Relaxed structures from a DFT study of interstitial Zn at the Al core of the 30° Shockley partial in AlAs (F-43m)

They can include metastable forms and reference structures, such as a clean host or a free molecule. Learned potentials proposed many of the starting structures, and made any amorphous part.

The defect in the perfect supercell (Al288As288Zn, charge -2), relaxed in r2SCAN:
577
Lattice="20.8685 -19.675 0 20.8685 19.675 0 0 0 16.0646" pbc="T T T"
As 20.874 -17.199 0
Al 23.189 -16.388 0
As 16.229 -13.924 0
As 23.184 -13.93 0
Al 18.548 -13.109 -0.001
Al 25.502 -13.114 -0.002
As 25.499 -10.656 0
As 11.59 -10.65 -0.001
As 18.547 -10.65 -0.001
Al 13.909 -9.832 -0.001
Al 20.867 -9.833 -0.001
As 13.911 -7.373 -0.001
As 20.867 -7.374 -0.001
As 27.806 -7.383 0.009
Al 9.272 -6.555 -0.001
Al 16.23 -6.555 -0.001
Al 30.123 -6.554 0.012
As 9.275 -4.097 -0.001
As 16.233 -4.097 -0.001
As 23.191 -4.096 -0.001
As 30.156 -4.093 0.008
As 37.139 -4.009 0.018
Al 4.635 -3.279 -0.002
Al 11.593 -3.277 0
Al 18.553 -3.276 -0.001
As 4.636 -0.821 0
As 11.594 -0.821 0
As 18.552 -0.819 -0.001
As 25.511 -0.818 -0.002
As 32.464 -0.794 0.011
Al 6.952 -0.005 0
Al 13.913 0.001 -0.002
Al 20.871 0.004 -0.001
As 6.947 2.449 0
As 13.912 2.454 -0.002
As 20.868 2.462 -0.001
As 27.826 2.462 -0.002
As 34.779 2.478 0.002
Al 16.232 3.273 0.006
Al 23.186 3.284 -0.001
Al 37.098 3.291 -0.002
As 16.233 5.72 0.012
As 23.183 5.743 -0.001
As 30.14 5.746 -0.001
Al 11.572 6.521 0.015
Al 18.544 6.558 0.007
Al 25.501 6.563 -0.001
Al 32.459 6.565 -0.001
As 11.538 8.953 0.026
As 18.559 9.008 0.025
As 25.502 9.022 -0.001
Al 20.864 9.845 0.004
Al 27.819 9.842 -0.001
As 20.889 12.303 0.017
As 27.824 12.301 0
Al 23.193 13.12 0.009
As 23.191 15.58 -0.002
Al 18.575 16.432 0.014
As 13.933 12.258 0.09
As 17.35 12.337 1.929
Al 19.705 -16.392 2.007
As 19.705 -13.931 2.008
As 26.662 -13.936 2.007
Al 15.068 -13.11 2.008
Al 22.024 -13.114 2.008
As 22.022 -10.654 2.008
As 28.967 -10.658 2.009
As 15.068 -10.65 2.008
Al 10.429 -9.832 2.007
Al 17.387 -9.833 2.007
Al 24.343 -9.836 2.007
As 10.433 -7.373 2.007
As 17.389 -7.374 2.007
As 24.336 -7.376 2.011
As 31.288 -7.39 2.008
Al 12.751 -6.554 2.007
Al 19.709 -6.555 2.007
Al 26.657 -6.562 2.01
Al 33.596 -6.543 2.025
As 5.799 -4.096 2.008
As 12.755 -4.097 2.007
As 19.712 -4.097 2.007
As 26.667 -4.098 2.009
As 33.631 -4.083 2
Al 8.115 -3.277 2.008
Al 15.073 -3.276 2.007
Al 22.032 -3.277 2.006
Al 28.992 -3.279 2.004
Al 35.961 -3.263 2.015
As 1.161 -0.817 2.006
As 8.117 -0.819 2.008
As 15.074 -0.82 2.007
As 22.03 -0.817 2.007
As 28.987 -0.814 2.01
As 35.934 -0.801 2.008
Al 3.476 0.001 2.008
Al 10.435 0.002 2.009
Al 17.394 0 2.009
Al 24.351 0.002 2.006
Al 31.308 0.015 2.009
Al 38.256 0.001 2.002
As 3.477 2.462 2.008
As 10.435 2.457 2.007
As 17.394 2.453 2.012
As 24.347 2.462 2.006
As 31.298 2.476 2.012
As 38.256 2.466 2.007
Al 5.795 3.281 2.007
Al 12.759 3.276 2.011
Al 19.71 3.282 2.01
Al 26.666 3.282 2.006
Al 33.62 3.289 2.008
As 12.762 5.723 2.013
As 19.709 5.737 2.013
As 26.662 5.742 2.007
As 33.617 5.75 2.009
Al 8.116 6.56 2.003
Al 15.075 6.574 2.011
Al 22.023 6.564 2.009
Al 28.98 6.564 2.007
As 15.043 9.019 1.96
As 22.028 9.021 2.012
As 28.98 9.024 2.007
Al 10.427 9.816 2.017
Al 24.342 9.84 2.01
Al 17.352 9.875 1.993
As 24.354 12.299 2.014
Al 19.675 13.11 2.004
Al 26.666 13.12 2.011
As 19.723 15.575 2.011
Al 22.03 16.393 2.01
As 20.865 -17.214 4.015
Al 23.183 -16.395 4.015
As 16.226 -13.931 4.016
As 23.183 -13.935 4.016
Al 18.545 -13.114 4.016
Al 25.504 -13.115 4.015
As 18.544 -10.654 4.016
As 25.498 -10.656 4.017
As 11.59 -10.649 4.015
Al 13.909 -9.832 4.015
Al 20.863 -9.835 4.015
Al 27.819 -9.836 4.015
As 13.911 -7.373 4.015
As 20.862 -7.376 4.016
As 27.818 -7.377 4.018
Al 9.274 -6.553 4.016
Al 16.23 -6.555 4.014
Al 23.182 -6.556 4.017
Al 30.143 -6.56 4.014
As 9.277 -4.095 4.015
As 16.233 -4.098 4.014
As 23.188 -4.097 4.016
As 30.147 -4.097 4.014
As 37.1 -4.101 4.02
Al 4.638 -3.277 4.017
Al 11.595 -3.275 4.016
Al 18.553 -3.278 4.015
Al 25.51 -3.278 4.014
Al 32.471 -3.279 4.008
As 4.639 -0.817 4.016
As 11.597 -0.819 4.016
As 18.554 -0.822 4.016
As 25.507 -0.817 4.015
As 32.46 -0.814 4.017
As 39.415 -0.818 4.013
Al 6.956 0.004 4.015
Al 13.916 0.001 4.017
Al 20.872 0.003 4.016
Al 27.828 0.002 4.014
Al 34.779 0.007 4.014
As 6.957 2.462 4.015
As 13.917 2.454 4.019
As 20.87 2.461 4.018
As 27.823 2.464 4.016
As 34.776 2.47 4.018
Al 9.277 3.284 4.014
Al 16.233 3.285 4.017
Al 23.187 3.283 4.015
Al 30.141 3.289 4.017
Al 37.096 3.282 4.015
As 9.275 5.741 4.014
As 16.23 5.739 4.017
As 23.185 5.742 4.017
As 30.139 5.749 4.016
Al 11.598 6.562 4.011
Al 18.542 6.577 4.013
Al 25.502 6.562 4.016
Al 32.457 6.567 4.015
As 11.597 9.018 4.021
As 18.53 9.035 4
As 25.504 9.021 4.018
Al 13.923 9.835 3.989
Al 20.85 9.845 4.013
Al 27.82 9.843 4.016
As 13.912 12.298 4.011
As 20.858 12.303 4.011
As 27.827 12.302 4.018
Al 16.239 13.11 3.981
Al 23.175 13.118 4.015
As 23.192 15.579 4.019
Al 18.547 16.393 4.009
Al 20.863 19.674 4.013
Al 19.704 -16.396 6.023
As 19.704 -13.934 6.023
As 26.665 -13.933 6.023
Al 15.067 -13.113 6.023
Al 22.023 -13.115 6.023
As 15.067 -10.652 6.023
As 22.02 -10.655 6.023
As 28.983 -10.653 6.023
Al 10.431 -9.831 6.023
Al 17.386 -9.834 6.023
Al 24.34 -9.836 6.023
As 10.436 -7.372 6.023
As 17.386 -7.375 6.023
As 24.34 -7.376 6.023
As 31.304 -7.374 6.023
Al 12.753 -6.553 6.023
Al 19.705 -6.557 6.023
Al 26.664 -6.557 6.023
Al 33.634 -6.564 6.023
As 5.802 -4.096 6.023
As 12.756 -4.096 6.023
As 19.71 -4.099 6.023
As 26.667 -4.096 6.023
As 33.619 -4.099 6.023
Al 8.117 -3.275 6.023
Al 15.075 -3.278 6.023
Al 22.03 -3.278 6.023
Al 28.993 -3.281 6.023
Al 35.941 -3.287 6.023
As 1.157 -0.818 6.023
As 8.118 -0.816 6.023
As 15.077 -0.823 6.023
As 22.03 -0.819 6.023
As 28.984 -0.818 6.023
As 35.935 -0.818 6.023
Al 3.474 0.001 6.023
Al 10.436 0.006 6.023
Al 17.395 0.002 6.023
Al 24.35 0.002 6.023
Al 31.305 0.002 6.023
Al 38.254 -0.003 6.023
As 3.477 2.462 6.023
As 10.437 2.463 6.023
As 17.394 2.458 6.023
As 24.347 2.462 6.023
As 31.299 2.466 6.023
As 38.255 2.461 6.023
Al 5.796 3.283 6.023
Al 12.757 3.286 6.023
Al 19.708 3.291 6.023
Al 26.665 3.283 6.023
Al 33.617 3.288 6.023
As 12.755 5.741 6.023
As 19.703 5.75 6.023
As 26.663 5.743 6.023
As 33.615 5.749 6.023
Al 8.119 6.564 6.023
Al 15.074 6.572 6.023
Al 22.021 6.566 6.023
Al 28.979 6.567 6.023
As 15.064 9.028 6.023
As 22.017 9.024 6.023
As 28.982 9.026 6.023
Al 10.442 9.841 6.023
Al 17.385 9.846 6.023
Al 24.335 9.841 6.023
As 17.375 12.305 6.022
As 24.342 12.301 6.023
Al 19.695 13.113 6.023
Al 26.66 13.12 6.023
As 19.707 15.577 6.023
Al 22.022 16.394 6.023
As 20.865 -17.214 8.031
Al 23.183 -16.395 8.031
As 16.226 -13.931 8.031
As 23.183 -13.935 8.031
Al 18.545 -13.114 8.031
Al 25.504 -13.115 8.031
As 18.544 -10.654 8.031
As 25.498 -10.656 8.029
As 11.59 -10.649 8.031
Al 13.909 -9.832 8.031
Al 20.863 -9.836 8.031
Al 27.819 -9.837 8.031
As 13.911 -7.373 8.031
As 20.862 -7.376 8.03
As 27.819 -7.377 8.029
Al 9.274 -6.553 8.03
Al 16.23 -6.555 8.032
Al 23.182 -6.556 8.03
Al 30.143 -6.56 8.033
As 9.278 -4.096 8.031
As 16.233 -4.098 8.032
As 23.188 -4.097 8.031
As 30.147 -4.097 8.032
As 37.1 -4.1 8.026
Al 4.638 -3.277 8.029
Al 11.595 -3.275 8.031
Al 18.553 -3.278 8.031
Al 25.51 -3.278 8.032
Al 32.471 -3.279 8.038
As 4.639 -0.817 8.03
As 11.597 -0.819 8.03
As 18.554 -0.822 8.03
As 25.507 -0.817 8.031
As 32.46 -0.814 8.03
As 39.415 -0.818 8.033
Al 6.956 0.004 8.031
Al 13.916 0.001 8.029
Al 20.872 0.003 8.03
Al 27.828 0.002 8.032
Al 34.779 0.007 8.032
As 6.957 2.462 8.031
As 13.917 2.454 8.028
As 20.87 2.461 8.028
As 27.823 2.464 8.031
As 34.776 2.47 8.029
Al 9.277 3.284 8.032
Al 16.233 3.285 8.029
Al 23.187 3.283 8.031
Al 30.141 3.289 8.029
Al 37.096 3.282 8.032
As 9.275 5.741 8.033
As 16.23 5.739 8.029
As 23.185 5.742 8.03
As 30.139 5.749 8.03
Al 11.598 6.562 8.036
Al 18.542 6.577 8.033
Al 25.502 6.562 8.031
Al 32.457 6.567 8.031
As 11.598 9.018 8.025
As 18.53 9.035 8.045
As 25.504 9.021 8.028
Al 20.85 9.845 8.033
Al 27.82 9.843 8.03
As 13.912 12.298 8.036
As 20.859 12.303 8.034
As 27.827 12.301 8.028
Al 23.175 13.118 8.031
As 23.192 15.579 8.028
Al 18.547 16.393 8.037
Al 20.863 19.674 8.033
Al 13.923 9.835 8.057
Al 16.238 13.11 8.063
Al 19.705 -16.392 10.039
As 19.705 -13.931 10.038
As 26.662 -13.936 10.039
Al 15.068 -13.11 10.038
Al 22.024 -13.114 10.039
As 22.022 -10.654 10.038
As 28.968 -10.658 10.038
As 15.068 -10.65 10.039
Al 10.429 -9.832 10.039
Al 17.387 -9.833 10.039
Al 24.343 -9.836 10.04
As 10.433 -7.373 10.039
As 17.389 -7.374 10.04
As 24.336 -7.376 10.035
As 31.289 -7.389 10.039
Al 12.751 -6.554 10.039
Al 19.709 -6.555 10.04
Al 26.658 -6.562 10.037
Al 33.597 -6.543 10.022
As 5.799 -4.096 10.039
As 12.755 -4.097 10.039
As 19.712 -4.097 10.04
As 26.667 -4.098 10.038
As 33.63 -4.083 10.046
Al 8.115 -3.277 10.038
Al 15.073 -3.276 10.039
Al 22.032 -3.277 10.04
Al 28.992 -3.279 10.042
Al 35.961 -3.264 10.032
As 1.161 -0.817 10.04
As 8.117 -0.819 10.038
As 15.074 -0.82 10.039
As 22.03 -0.817 10.04
As 28.987 -0.814 10.037
As 35.934 -0.801 10.039
Al 3.475 0.001 10.038
Al 10.435 0.002 10.038
Al 17.394 0 10.037
Al 24.351 0.002 10.041
Al 31.308 0.015 10.037
Al 38.256 0.001 10.044
As 3.477 2.462 10.038
As 10.435 2.457 10.039
As 17.394 2.453 10.034
As 24.347 2.462 10.04
As 31.298 2.476 10.034
As 38.256 2.466 10.04
Al 5.795 3.281 10.039
Al 12.759 3.276 10.036
Al 19.71 3.282 10.036
Al 26.666 3.282 10.04
Al 33.62 3.288 10.039
As 12.762 5.724 10.034
As 19.709 5.736 10.033
As 26.662 5.742 10.04
As 33.617 5.75 10.038
Al 8.116 6.56 10.043
Al 15.075 6.574 10.036
Al 22.023 6.564 10.037
Al 28.98 6.564 10.04
As 22.028 9.021 10.034
As 28.98 9.023 10.039
Al 10.427 9.816 10.029
Al 24.342 9.84 10.036
As 24.354 12.299 10.032
Al 19.676 13.11 10.042
Al 26.666 13.12 10.035
As 19.723 15.575 10.035
Al 22.03 16.393 10.037
As 15.043 9.02 10.086
Al 17.352 9.874 10.053
As 17.351 12.336 10.114
Al 20.877 -19.658 12.05
As 20.874 -17.199 12.046
Al 23.189 -16.388 12.047
As 16.229 -13.924 12.046
As 23.184 -13.93 12.046
Al 18.548 -13.109 12.047
Al 25.502 -13.114 12.048
As 25.499 -10.656 12.046
As 11.59 -10.65 12.047
As 18.547 -10.65 12.047
Al 13.909 -9.832 12.047
Al 20.867 -9.833 12.047
As 13.911 -7.373 12.047
As 20.867 -7.374 12.047
As 27.806 -7.383 12.037
Al 9.272 -6.555 12.047
Al 16.23 -6.555 12.047
Al 23.188 -6.556 12.048
Al 30.123 -6.554 12.034
As 9.275 -4.097 12.047
As 16.233 -4.097 12.047
As 23.191 -4.096 12.048
As 30.156 -4.093 12.038
As 37.138 -4.011 12.03
Al 4.635 -3.279 12.048
Al 11.593 -3.277 12.047
Al 18.553 -3.277 12.048
Al 25.516 -3.28 12.049
As 4.636 -0.821 12.046
As 11.594 -0.821 12.046
As 18.552 -0.819 12.047
As 25.511 -0.818 12.048
As 32.464 -0.793 12.035
Al 6.952 -0.005 12.046
Al 13.913 0.001 12.048
Al 20.871 0.004 12.048
Al 27.834 -0.001 12.05
As 6.948 2.449 12.047
As 13.912 2.454 12.048
As 20.868 2.462 12.047
As 27.826 2.462 12.048
As 34.779 2.478 12.045
Al 9.265 3.266 12.049
Al 16.232 3.273 12.041
Al 23.186 3.284 12.048
Al 30.144 3.284 12.048
Al 37.098 3.29 12.048
As 16.233 5.72 12.034
As 23.184 5.743 12.047
As 30.14 5.746 12.047
Al 11.573 6.522 12.032
Al 18.545 6.558 12.04
Al 25.501 6.563 12.048
Al 32.459 6.565 12.047
As 11.539 8.954 12.021
As 18.559 9.008 12.021
As 25.502 9.022 12.047
Al 20.864 9.845 12.042
Al 27.819 9.842 12.047
As 13.934 12.259 11.958
As 20.889 12.303 12.029
As 27.824 12.301 12.046
Al 23.194 13.12 12.037
As 23.191 15.58 12.048
Al 18.575 16.431 12.033
Al 27.824 -9.845 12.059
Al 32.48 -3.257 12.062
As 39.436 -0.786 12.052
Al 34.787 0.015 12.058
As 9.254 5.712 12.051
Al 13.839 9.808 12.156
Al 16.206 13.212 12.219
Al 19.715 -16.379 14.055
As 26.646 -13.952 14.055
As 19.711 -13.92 14.055
Al 15.069 -13.11 14.055
Al 22.029 -13.107 14.055
As 28.971 -10.69 14.055
As 15.068 -10.65 14.055
As 22.025 -10.649 14.055
Al 10.43 -9.832 14.055
Al 17.388 -9.832 14.055
Al 24.347 -9.835 14.055
As 10.433 -7.373 14.055
As 17.389 -7.373 14.055
As 24.346 -7.375 14.055
As 31.17 -7.391 14.055
Al 12.751 -6.554 14.055
Al 19.709 -6.555 14.055
Al 26.673 -6.56 14.055
Zn 35.169 -5.893 14.056
As 5.799 -4.097 14.055
As 12.754 -4.097 14.055
As 19.712 -4.097 14.055
As 26.676 -4.098 14.055
As 33.595 -4.018 14.055
Al 8.114 -3.278 14.055
Al 15.073 -3.277 14.055
Al 22.033 -3.277 14.055
Al 29.007 -3.289 14.055
Al 35.933 -3.261 14.056
As 1.163 -0.817 14.055
As 8.116 -0.821 14.055
As 15.074 -0.821 14.055
As 22.031 -0.817 14.055
As 28.993 -0.822 14.055
As 35.965 -0.776 14.055
Al 3.475 -0.003 14.055
Al 10.435 -0.001 14.055
Al 17.393 0.002 14.055
Al 24.352 0.002 14.055
Al 31.315 0.001 14.055
Al 38.267 0.034 14.055
As 3.472 2.456 14.055
As 10.435 2.452 14.055
As 17.39 2.457 14.055
As 24.347 2.462 14.055
As 31.303 2.467 14.055
As 38.268 2.491 14.055
Al 5.788 3.271 14.055
Al 12.753 3.285 14.056
Al 19.707 3.285 14.055
Al 26.666 3.282 14.055
Al 33.622 3.288 14.055
As 12.751 5.736 14.056
As 19.704 5.741 14.055
As 26.663 5.742 14.055
As 33.618 5.75 14.055
Al 8.093 6.542 14.055
Al 15.092 6.527 14.055
Al 22.02 6.565 14.055
Al 28.98 6.564 14.055
As 15.14 8.961 14.056
As 22.023 9.023 14.055
As 28.98 9.024 14.055
Al 10.448 9.817 14.056
Al 17.444 9.796 14.055
Al 24.339 9.843 14.055
Al 12.65 11.635 14.056
As 17.5 12.236 14.055
As 24.347 12.302 14.055
Al 19.762 13.108 14.055
Al 26.661 13.118 14.055
As 19.71 15.58 14.056
Al 22.02 16.395 14.055
Al 16.203 13.214 15.887
Al 32.48 -3.257 16.049
Al 13.838 9.808 15.955
Al 20.877 -19.658 16.061
Al 27.824 -9.845 16.052
Al 23.188 -6.556 16.063
Al 25.516 -3.28 16.062
As 39.436 -0.786 16.058
Al 27.834 -0.001 16.061
Al 34.787 0.015 16.053
Al 9.265 3.266 16.062
Al 30.144 3.284 16.062
As 9.253 5.712 16.06
